Q: What does ωB97X-D3(BJ) give for the gas-phase reaction WOF4 + SiH3N(CH3)2 → WO(N(CH3)2)F3 + SiH3F?
A: The distance between the W and F atoms of the reacting bond in the first reactant is 1.85 Å, the Mayer bond order of the first reactant's reacting tungsten–fluorine bond is 1.02, the Hirshfeld charge q_W in reactant 1 is 1.01 e, the bond distance d(Si–N) (reactant 2, reacting bond) is 1.72 Å, the Si–N Mayer bond order in the second reactant (reacting bond) is 1.11 and the Hirshfeld charge on Si in the second reactant is 0.34 e.